Relaxed structures from a DFT study of MoOCl3 adsorbed on Mo(110) precovered with 10.7 O per nm²

They can include metastable forms and reference structures, such as a clean host or a free molecule. Learned potentials proposed many of the starting structures, and made any amorphous part.

A slab (Cl3Mo65O13), relaxed in rev-vdW-DF2 with the first 32 atoms held:
81
Lattice="10.9074 0 0 -3.6358 10.2836 0 0 0 25" pbc="T T F"
Mo 0 0 6
Mo 2.727 0 6
Mo 5.454 0 6
Mo 8.181 0 6
Mo -0.909 2.571 6
Mo 1.818 2.571 6
Mo 4.545 2.571 6
Mo 7.272 2.571 6
Mo -1.818 5.142 6
Mo 0.909 5.142 6
Mo 3.636 5.142 6
Mo 6.363 5.142 6
Mo -2.727 7.713 6
Mo 0 7.713 6
Mo 2.727 7.713 6
Mo 5.454 7.713 6
Mo 0.909 1.285 8.226
Mo 3.636 1.285 8.226
Mo 6.363 1.285 8.226
Mo 9.089 1.285 8.226
Mo 0 3.856 8.226
Mo 2.727 3.856 8.226
Mo 5.454 3.856 8.226
Mo 8.181 3.856 8.226
Mo -0.909 6.427 8.226
Mo 1.818 6.427 8.226
Mo 4.545 6.427 8.226
Mo 7.272 6.427 8.226
Mo -1.818 8.998 8.226
Mo 0.909 8.998 8.226
Mo 3.636 8.998 8.226
Mo 6.363 8.998 8.226
Mo -1.788 5.116 10.439
Mo 6.37 5.131 10.448
Mo 0.035 7.694 10.439
Mo -0.896 10.28 10.448
Mo -0.883 2.555 10.472
Mo 1.833 2.561 10.471
Mo 4.552 2.566 10.477
Mo 7.286 2.564 10.484
Mo 0.938 5.122 10.453
Mo 3.65 5.131 10.471
Mo -2.686 7.685 10.456
Mo 2.751 7.694 10.471
Mo 5.495 7.694 10.498
Mo -3.605 10.251 10.498
Mo 1.83 10.272 10.484
Mo 4.584 10.256 10.486
Mo 7.399 6.302 12.644
Mo -1.656 8.92 12.645
Mo 1.009 1.218 12.707
Mo 6.457 1.219 12.732
Mo 9.18 1.173 12.724
Mo 3.719 1.252 12.714
Mo 8.22 3.73 12.653
Mo 0.013 3.764 12.694
Mo 2.755 3.836 12.736
Mo 5.513 3.79 12.714
Mo -0.816 6.362 12.677
Mo 1.909 6.447 12.694
Mo 4.642 6.356 12.707
Mo 1.041 9.004 12.653
Mo 3.773 8.951 12.724
Mo 6.515 8.891 12.822
O 2.317 0.245 13.858
O 5.031 0.308 13.893
O 7.771 0.29 13.922
O 10.508 0.274 13.912
O 1.348 2.863 13.879
O 4.098 2.887 13.891
O 6.84 2.866 13.893
O 9.518 2.859 13.873
O 5.995 5.447 13.858
O 3.204 5.487 13.879
O 5.063 7.998 13.912
O 2.296 8.07 13.873
O 7.777 7.996 14.181
Cl 0.353 5.537 14.787
Mo -1.725 6.998 14.951
Cl 8.176 5.274 16.011
Cl -0.442 8.529 16.01

A slab (Cl3Mo65O13), relaxed in rev-vdW-DF2 with the first 32 atoms held:
81
Lattice="10.9074 0 0 -3.6358 10.2836 0 0 0 25" pbc="T T F"
Mo 0 0 6
Mo 2.727 0 6
Mo 5.454 0 6
Mo 8.181 0 6
Mo -0.909 2.571 6
Mo 1.818 2.571 6
Mo 4.545 2.571 6
Mo 7.272 2.571 6
Mo -1.818 5.142 6
Mo 0.909 5.142 6
Mo 3.636 5.142 6
Mo 6.363 5.142 6
Mo -2.727 7.713 6
Mo 0 7.713 6
Mo 2.727 7.713 6
Mo 5.454 7.713 6
Mo 0.909 1.285 8.226
Mo 3.636 1.285 8.226
Mo 6.363 1.285 8.226
Mo 9.089 1.285 8.226
Mo 0 3.856 8.226
Mo 2.727 3.856 8.226
Mo 5.454 3.856 8.226
Mo 8.181 3.856 8.226
Mo -0.909 6.427 8.226
Mo 1.818 6.427 8.226
Mo 4.545 6.427 8.226
Mo 7.272 6.427 8.226
Mo -1.818 8.998 8.226
Mo 0.909 8.998 8.226
Mo 3.636 8.998 8.226
Mo 6.363 8.998 8.226
Mo 2.741 0.02 10.403
Mo 0.025 7.692 10.422
Mo 1.839 10.263 10.449
Mo -0.865 2.541 10.48
Mo 1.818 2.571 10.48
Mo 4.553 2.561 10.469
Mo 7.293 2.556 10.475
Mo -1.812 5.13 10.488
Mo 0.937 5.119 10.45
Mo 3.648 5.13 10.473
Mo 6.37 5.131 10.483
Mo 2.753 7.689 10.456
Mo 5.506 7.679 10.513
Mo 8.177 7.69 10.482
Mo -3.598 10.261 10.498
Mo 4.586 10.251 10.467
Mo -1.595 9.03 12.516
Mo 3.759 1.304 12.623
Mo -0.86 6.437 12.611
Mo 1.02 9.039 12.64
Mo 9.197 1.125 12.697
Mo 6.473 1.225 12.708
Mo 8.248 3.697 12.685
Mo 0.055 3.826 12.719
Mo 2.788 3.816 12.705
Mo 5.523 3.784 12.721
Mo 4.586 6.324 12.719
Mo 1.844 6.441 12.715
Mo 3.752 8.935 12.681
Mo 0.999 1.183 12.833
Mo 7.326 6.229 12.919
Mo 6.484 8.818 12.886
O 5.026 0.352 13.848
O 9.581 2.792 13.839
O 0.423 5.484 13.83
O 10.449 0.224 13.94
O 7.768 0.289 13.888
O 6.856 2.842 13.903
O 1.39 2.884 13.896
O 4.1 2.866 13.885
O 3.143 5.475 13.883
O 4.929 7.965 13.912
O 2.256 8.094 13.852
O 5.828 5.36 13.965
O 7.25 7.722 14.444
Mo -1.785 7.727 14.696
Cl -1.479 10.248 14.815
Cl 8.558 5.324 14.983
Cl -0.177 7.607 16.304

A slab (Cl3Mo65O13), relaxed in rev-vdW-DF2 with the first 32 atoms held:
81
Lattice="10.9074 0 0 -3.6358 10.2836 0 0 0 25" pbc="T T F"
Mo 0 0 6
Mo 2.727 0 6
Mo 5.454 0 6
Mo 8.181 0 6
Mo -0.909 2.571 6
Mo 1.818 2.571 6
Mo 4.545 2.571 6
Mo 7.272 2.571 6
Mo -1.818 5.142 6
Mo 0.909 5.142 6
Mo 3.636 5.142 6
Mo 6.363 5.142 6
Mo -2.727 7.713 6
Mo 0 7.713 6
Mo 2.727 7.713 6
Mo 5.454 7.713 6
Mo 0.909 1.285 8.226
Mo 3.636 1.285 8.226
Mo 6.363 1.285 8.226
Mo 9.089 1.285 8.226
Mo 0 3.856 8.226
Mo 2.727 3.856 8.226
Mo 5.454 3.856 8.226
Mo 8.181 3.856 8.226
Mo -0.909 6.427 8.226
Mo 1.818 6.427 8.226
Mo 4.545 6.427 8.226
Mo 7.272 6.427 8.226
Mo -1.818 8.998 8.226
Mo 0.909 8.998 8.226
Mo 3.636 8.998 8.226
Mo 6.363 8.998 8.226
Mo -1.804 5.124 10.449
Mo 0.949 5.112 10.425
Mo -0.885 2.55 10.458
Mo 1.841 2.561 10.459
Mo 4.557 2.564 10.47
Mo 7.29 2.566 10.482
Mo 3.652 5.129 10.465
Mo 6.371 5.132 10.451
Mo -2.678 7.694 10.496
Mo 0.014 7.718 10.455
Mo 2.745 7.698 10.466
Mo 5.494 7.686 10.489
Mo -3.589 10.244 10.495
Mo -0.904 10.268 10.483
Mo 1.836 10.276 10.481
Mo 4.576 10.258 10.475
Mo -0.801 6.31 12.569
Mo 1.011 1.225 12.691
Mo 6.46 1.235 12.73
Mo 9.191 1.171 12.719
Mo 3.737 1.275 12.697
Mo 8.219 3.728 12.66
Mo 0.025 3.755 12.676
Mo 2.759 3.847 12.722
Mo 5.52 3.799 12.71
Mo 7.398 6.304 12.737
Mo 4.633 6.358 12.702
Mo 1.908 6.453 12.667
Mo 1.018 9.001 12.656
Mo 3.787 8.966 12.711
Mo 6.501 8.888 12.765
Mo -1.618 8.947 12.947
O 2.307 8.073 13.846
O 5.038 0.316 13.881
O 7.779 0.297 13.917
O 10.517 0.258 13.891
O 2.322 0.408 13.92
O 9.531 2.843 13.867
O 1.348 2.867 13.861
O 4.099 2.912 13.887
O 6.84 2.868 13.901
O 5.94 5.438 13.893
O 3.175 5.493 13.873
O 5.059 8.008 13.896
O 7.727 7.912 14.124
Cl 0.302 5.471 14.761
Mo -1.942 6.495 14.822
Cl -0.664 8.451 15.312
Cl 8.202 4.817 16.102

A slab (Cl3Mo65O13), relaxed in rev-vdW-DF2 with the first 32 atoms held:
81
Lattice="10.9074 0 0 -3.6358 10.2836 0 0 0 25" pbc="T T F"
Mo 0 0 6
Mo 2.727 0 6
Mo 5.454 0 6
Mo 8.181 0 6
Mo -0.909 2.571 6
Mo 1.818 2.571 6
Mo 4.545 2.571 6
Mo 7.272 2.571 6
Mo -1.818 5.142 6
Mo 0.909 5.142 6
Mo 3.636 5.142 6
Mo 6.363 5.142 6
Mo -2.727 7.713 6
Mo 0 7.713 6
Mo 2.727 7.713 6
Mo 5.454 7.713 6
Mo 0.909 1.285 8.226
Mo 3.636 1.285 8.226
Mo 6.363 1.285 8.226
Mo 9.089 1.285 8.226
Mo 0 3.856 8.226
Mo 2.727 3.856 8.226
Mo 5.454 3.856 8.226
Mo 8.181 3.856 8.226
Mo -0.909 6.427 8.226
Mo 1.818 6.427 8.226
Mo 4.545 6.427 8.226
Mo 7.272 6.427 8.226
Mo -1.818 8.998 8.226
Mo 0.909 8.998 8.226
Mo 3.636 8.998 8.226
Mo 6.363 8.998 8.226
Mo 4.588 2.59 10.448
Mo -2.717 7.688 10.442
Mo 2.72 7.711 10.428
Mo 5.461 7.683 10.432
Mo 4.554 10.272 10.438
Mo 1.849 2.544 10.481
Mo 7.338 2.54 10.502
Mo -0.885 2.558 10.468
Mo -1.8 5.119 10.478
Mo 0.915 5.143 10.472
Mo 3.65 5.141 10.472
Mo 6.389 5.126 10.461
Mo -0.001 7.733 10.514
Mo -3.619 10.272 10.458
Mo -0.857 10.256 10.465
Mo 1.83 10.279 10.505
Mo 1.108 1.219 12.613
Mo 3.939 1.446 12.64
Mo 6.272 8.85 12.589
Mo 3.58 8.922 12.568
Mo 0.14 3.784 12.698
Mo 5.604 3.835 12.704
Mo 2.83 3.874 12.732
Mo -0.884 6.316 12.713
Mo 7.292 6.306 12.706
Mo 1.83 6.413 12.671
Mo 4.587 6.362 12.716
Mo -1.995 8.823 12.707
Mo 9.277 1.129 12.814
Mo 6.62 1.235 12.794
Mo 8.312 3.785 12.795
Mo 0.622 9.152 13.096
O 2.586 0.133 13.641
O 1.498 2.82 13.834
O 2.128 8.116 13.779
O 5.125 0.45 13.936
O 6.87 2.892 13.93
O 4.179 3.016 13.917
O 0.465 5.434 13.887
O 8.609 5.443 13.935
O 3.164 5.524 13.891
O 5.877 5.46 13.932
O 7.538 7.967 13.881
O -0.664 7.929 13.969
O 4.865 8.235 14.088
Cl 9.658 2.814 14.627
Mo 5.067 9.996 14.865
Cl 7.077 0.608 16.139
Cl 6.975 10.068 16.071

A slab (Cl3Mo65O13), relaxed in rev-vdW-DF2 with the first 32 atoms held:
81
Lattice="10.9074 0 0 -3.6358 10.2836 0 0 0 25" pbc="T T F"
Mo 0 0 6
Mo 2.727 0 6
Mo 5.454 0 6
Mo 8.181 0 6
Mo -0.909 2.571 6
Mo 1.818 2.571 6
Mo 4.545 2.571 6
Mo 7.272 2.571 6
Mo -1.818 5.142 6
Mo 0.909 5.142 6
Mo 3.636 5.142 6
Mo 6.363 5.142 6
Mo -2.727 7.713 6
Mo 0 7.713 6
Mo 2.727 7.713 6
Mo 5.454 7.713 6
Mo 0.909 1.285 8.226
Mo 3.636 1.285 8.226
Mo 6.363 1.285 8.226
Mo 9.089 1.285 8.226
Mo 0 3.856 8.226
Mo 2.727 3.856 8.226
Mo 5.454 3.856 8.226
Mo 8.181 3.856 8.226
Mo -0.909 6.427 8.226
Mo 1.818 6.427 8.226
Mo 4.545 6.427 8.226
Mo 7.272 6.427 8.226
Mo -1.818 8.998 8.226
Mo 0.909 8.998 8.226
Mo 3.636 8.998 8.226
Mo 6.363 8.998 8.226
Mo 3.638 5.101 10.409
Mo -1.823 5.222 10.421
Mo 2.722 7.685 10.423
Mo 2.7 0.013 10.453
Mo 8.159 0.002 10.466
Mo 10.843 0.041 10.485
Mo -0.926 2.624 10.454
Mo 1.811 2.568 10.455
Mo 4.569 2.561 10.516
Mo 7.243 2.596 10.464
Mo 0.909 5.153 10.46
Mo 6.338 5.179 10.483
Mo -0.008 7.742 10.464
Mo 5.425 7.73 10.489
Mo 8.12 7.77 10.488
Mo 1.812 10.279 10.472
Mo 9.004 1.668 12.644
Mo 2.665 3.793 12.647
Mo 8.188 4.245 12.62
Mo 4.428 6.305 12.646
Mo 3.551 1.179 12.691
Mo 0.809 1.389 12.707
Mo -0.051 3.977 12.719
Mo 1.727 6.351 12.651
Mo -1.044 6.547 12.69
Mo 3.45 8.759 12.715
Mo 0.815 8.887 12.676
Mo -1.983 9.104 12.7
Mo 6.365 1.043 12.77
Mo 5.633 3.654 12.858
Mo 7.09 6.632 12.862
Mo 6.111 9.13 12.881
O 8.02 0.159 13.589
O 7.303 2.75 13.669
O 4.203 4.596 13.768
O 5.012 1.908 13.876
O 2.279 2.179 13.873
O -0.502 2.369 13.9
O 1.418 4.786 13.883
O -1.36 4.927 13.922
O 0.435 7.287 13.863
O -2.315 7.511 13.914
O -0.465 9.833 13.878
O -3.261 10.091 13.875
Mo 4.802 7.328 14.993
O 5.839 8.75 14.965
Cl 2.772 8.688 15.133
Cl 6.691 5.814 15.226
Cl 3.863 6.161 16.736

A slab (Cl3Mo65O13), relaxed in rev-vdW-DF2 with the first 32 atoms held:
81
Lattice="10.9074 0 0 -3.6358 10.2836 0 0 0 25" pbc="T T F"
Mo 0 0 6
Mo 2.727 0 6
Mo 5.454 0 6
Mo 8.181 0 6
Mo -0.909 2.571 6
Mo 1.818 2.571 6
Mo 4.545 2.571 6
Mo 7.272 2.571 6
Mo -1.818 5.142 6
Mo 0.909 5.142 6
Mo 3.636 5.142 6
Mo 6.363 5.142 6
Mo -2.727 7.713 6
Mo 0 7.713 6
Mo 2.727 7.713 6
Mo 5.454 7.713 6
Mo 0.909 1.285 8.226
Mo 3.636 1.285 8.226
Mo 6.363 1.285 8.226
Mo 9.089 1.285 8.226
Mo 0 3.856 8.226
Mo 2.727 3.856 8.226
Mo 5.454 3.856 8.226
Mo 8.181 3.856 8.226
Mo -0.909 6.427 8.226
Mo 1.818 6.427 8.226
Mo 4.545 6.427 8.226
Mo 7.272 6.427 8.226
Mo -1.818 8.998 8.226
Mo 0.909 8.998 8.226
Mo 3.636 8.998 8.226
Mo 6.363 8.998 8.226
Mo 7.3 2.581 10.417
Mo -0.879 2.546 10.477
Mo 1.871 2.536 10.505
Mo 4.568 2.547 10.492
Mo -1.798 5.128 10.459
Mo 0.948 5.109 10.478
Mo 3.658 5.119 10.467
Mo 6.366 5.144 10.475
Mo 0.008 7.684 10.451
Mo 2.736 7.705 10.475
Mo 5.468 7.702 10.458
Mo 8.185 7.694 10.466
Mo -0.867 10.245 10.487
Mo -3.613 10.263 10.47
Mo 1.825 10.261 10.453
Mo 4.565 10.272 10.463
Mo 6.513 1.385 12.572
Mo 1.879 6.248 12.65
Mo 3.721 9.073 12.631
Mo 1.021 1.187 12.727
Mo 9.218 1.269 12.708
Mo 0.119 3.756 12.724
Mo 8.311 3.848 12.689
Mo 5.585 3.872 12.677
Mo -0.84 6.325 12.694
Mo 7.351 6.392 12.716
Mo 4.573 6.456 12.722
Mo -1.751 8.9 12.704
Mo 6.425 8.986 12.728
Mo 3.814 1.018 12.836
Mo 2.856 3.715 12.792
Mo 0.972 8.805 12.804
O 2.296 0.233 13.933
O 10.465 0.329 13.919
O 1.412 2.822 13.919
O 9.601 2.899 13.892
O 6.91 2.953 13.851
O 0.487 5.391 13.883
O 3.201 5.425 13.876
O 5.919 5.503 13.875
O 8.659 5.454 13.908
O -0.492 7.945 13.909
O 7.729 8.031 13.89
O 4.976 8.095 13.865
O 7.385 0.293 14.104
Mo 5.494 0.071 14.708
Cl 4.194 2.715 14.688
Cl 2.143 7.985 14.984
Cl 4.311 0.136 16.639

A slab (Mo64O12), relaxed in rev-vdW-DF2 with the first 32 atoms held:
76
Lattice="10.9074 0 0 -3.6358 10.2836 0 0 0 25" pbc="T T F"
Mo 0 0 6
Mo 2.727 0 6
Mo 5.454 0 6
Mo 8.181 0 6
Mo -0.909 2.571 6
Mo 1.818 2.571 6
Mo 4.545 2.571 6
Mo 7.272 2.571 6
Mo -1.818 5.142 6
Mo 0.909 5.142 6
Mo 3.636 5.142 6
Mo 6.363 5.142 6
Mo -2.727 7.713 6
Mo 0 7.713 6
Mo 2.727 7.713 6
Mo 5.454 7.713 6
Mo 0.909 1.285 8.226
Mo 3.636 1.285 8.226
Mo 6.363 1.285 8.226
Mo 9.089 1.285 8.226
Mo 0 3.856 8.226
Mo 2.727 3.856 8.226
Mo 5.454 3.856 8.226
Mo 8.181 3.856 8.226
Mo -0.909 6.427 8.226
Mo 1.818 6.427 8.226
Mo 4.545 6.427 8.226
Mo 7.272 6.427 8.226
Mo -1.818 8.998 8.226
Mo 0.909 8.998 8.226
Mo 3.636 8.998 8.226
Mo 6.363 8.998 8.226
Mo 4.583 2.546 10.446
Mo 1.841 10.264 10.41
Mo 1.863 2.547 10.481
Mo 7.287 2.546 10.464
Mo -0.891 2.556 10.482
Mo -1.803 5.133 10.483
Mo 0.937 5.13 10.489
Mo 3.665 5.126 10.465
Mo 6.374 5.13 10.49
Mo -2.719 7.705 10.489
Mo 0.022 7.709 10.473
Mo 2.756 7.708 10.457
Mo 5.481 7.694 10.46
Mo -3.61 10.263 10.476
Mo -0.872 10.272 10.488
Mo 4.562 10.263 10.469
Mo 3.787 1.161 12.644
Mo 1.855 6.312 12.649
Mo 3.626 9.015 12.584
Mo 1.023 1.196 12.732
Mo 6.418 1.28 12.669
Mo 9.224 1.312 12.656
Mo 2.907 3.715 12.725
Mo 0.128 3.761 12.727
Mo 5.564 3.845 12.659
Mo 8.29 3.851 12.725
Mo -0.858 6.324 12.737
Mo 4.536 6.425 12.741
Mo 7.33 6.405 12.739
Mo 0.992 8.841 12.665
Mo -1.762 8.876 12.732
Mo 6.368 9.013 12.754
O 2.45 0.277 13.843
O 10.456 0.36 13.903
O 1.491 2.824 13.889
O 6.841 2.833 13.861
O 9.591 2.899 13.9
O 0.503 5.411 13.885
O 3.166 5.383 13.861
O 5.871 5.45 13.873
O 8.643 5.469 13.942
O -0.354 7.98 13.889
O 4.866 8.124 13.863
O 7.701 8.059 13.919
